trigonal RhMgRbCl₆ in P312, no. 149
functional: SevenNet-0 (machine-learned potential)
bulk modulus B0: 18 GPa